Simulation summary

Sb4AsTe4Br, neutral Te vacancy (site 2 of 4) in a sheet, 20-atom cell, from the pure elements; PET-OMat-S+D3(BJ) (machine-learned potential); E_form: 1.26 eV